According to HSE06 ΔSCF on r2SCAN+rVV10 geometries, a C atom (bonded to 3 H and N; one of 2 alike) of intact adsorbed SiMe3(NMe2) on (101) face of alpha-cristobalite (SiO2) bearing 4.9 fluorine atoms per square nanometer (coverage 0.61 per nm²) (remark: not checked against measurements) has a ΔBE(C 1s) vs. C bonded to 3 H and 1 N in Me3SiNMe2(g) of 0.82 eV.